Computed values

CaDy₃Ni₆P₆O₂ (#99)
functional: r2SCAN
remark: 4f moments left out
net spin moment: 0.00 μB/atom

GeSi7 (P-43m)
functional: r2SCAN
net spin moment: 0.00 μB/atom

MgGa₂O₄ (#198)
functional: r2SCAN
net spin moment: 0.00 μB/atom

GaAlSe₃ (#164)
functional: r2SCAN+rVV10
net spin moment: 0.00 μB/atom

ScTi₂B₂N₂ (#164)
functional: r2SCAN
net spin moment: 0.00 μB/atom

KLiSn₂Te₃ (#194)
functional: r2SCANh
net spin moment: 0.00 μB/atom

Zn₂GeSiAs₄ (#121)
functional: r2SCAN+rVV10
net spin moment: 0.00 μB/atom

YMgGa (P63/mmc)
functional: r2SCAN
remark: the magnetic order is undecided
net spin moment: 0.10 μB/atom

KCuO₂ (#63)
functional: r2SCAN+U
net spin moment: 0.00 μB/atom

anatase HfO₂
functional: r2SCAN
net spin moment: 0.00 μB/atom

BaPdP (#14)
functional: r2SCAN+rVV10
net spin moment: 0.00 μB/atom

Li₂Nb₄O₁₁ (#167)
functional: HSE06
net spin moment: 0.00 μB/atom

HgCd₃GeTe₆ (#4)
functional: HSE06
net spin moment: 0.00 μB/atom

Sc₂MgIr₂Sb₂ (#166)
functional: r2SCAN
net spin moment: 0.00 μB/atom

BeHfO₃ (#167)
functional: r2SCAN
net spin moment: 0.00 μB/atom

Cs₃SrSiS₄I (#4)
functional: r2SCAN
net spin moment: 0.00 μB/atom

Nb₂MoSe (#99)
functional: r2SCAN
net spin moment: 0.00 μB/atom

ZnGa₂SnP₄ (#111)
functional: r2SCAN
net spin moment: 0.00 μB/atom

TaNi₃ (#59)
functional: r2SCAN
net spin moment: 0.00 μB/atom

AlTa7N8 (Fm-3m)
functional: r2SCAN
net spin moment: 0.00 μB/atom

Mn2TiGe (Fm-3m)
functional: r2SCAN
net spin moment: 1.20 μB/atom

Ga₄SnO₈ (#12)
functional: HSE06
net spin moment: 0.00 μB/atom

Rb₂TlGaTe₄ (#121)
functional: r2SCAN
net spin moment: 0.00 μB/atom

RhTiSbO6 (P42nm)
functional: r2SCAN
net spin moment: 0.00 μB/atom

BeSiB₂N₄ (#31)
functional: HSE06
net spin moment: 0.00 μB/atom

Li₂Sr₈O(O₂)₈ (#139)
functional: r2SCAN
net spin moment: 0.00 μB/atom

ZnGaON (#156)
functional: HSE06
net spin moment: 0.00 μB/atom

CdP₂ (#98)
functional: HSE06
net spin moment: 0.00 μB/atom

LaBiFe₂O₆ (#146)
functional: r2SCAN+U
net spin moment: 0.00 μB/atom

Zr₅In₃B (#193)
functional: PBEsol
net spin moment: 0.00 μB/atom

MgBe₅N₄ (#186)
functional: HSE06
net spin moment: 0.00 μB/atom

Pb₂LaMo₃O₁₂ (#2)
functional: r2SCAN+U
remark: the magnetic order is undecided
net spin moment: 0.06 μB/atom